First-principles data

At the DFT (r2SCAN) level, BaZnPbGa2 [Imm2] shows an elastic Debye temperature of 203.6 K.
According to SevenNet-l3i5 (machine-learned potential), Li2CrI4 [C2/m] has an elastic Debye temperature of 139.8 K.
At the DFT-PBEsol level, ZrBi2Sb [Cmc21, No. 36] shows an elastic Debye temperature of 223.7 K.
At the DFT-PBEsol level, Cu8AgAu [P2/m] shows an elastic Debye temperature of 318.6 K.
At the DFT-PBEsol level, dirubidium oxide [Pnma, No. 62] (on the lattice of K2O) shows an elastic Debye temperature of 241.1 K.
At the DFT-PBEsol level, Y4SnBiS2 [P2/m] shows an elastic Debye temperature of 266.2 K.
At the DFT (r2SCAN) level, Mg2CuScS4 [I-42m, No. 121] shows an elastic Debye temperature of 316.0 K.
At the hybrid DFT (HSE06) level, thorium nitride fluoride [R-3m, No. 166] shows an elastic Debye temperature of 355.7 K.
At the DFT (r2SCAN) level, ordered W0.5Mo0.5N [P-6m2, No. 187] shows an elastic Debye temperature of 559.8 K.
At the DFT-PBEsol level, Nb6Cr5Ni [Immm] shows an elastic Debye temperature of 387.3 K.
At the SOGGA level, Ca2LaTaO6 [R-3, No. 148] shows an elastic Debye temperature of 452.4 K.
According to PET-OMAD-S (machine-learned potential), CsKMgPb [Amm2] has an elastic Debye temperature of 114.6 K.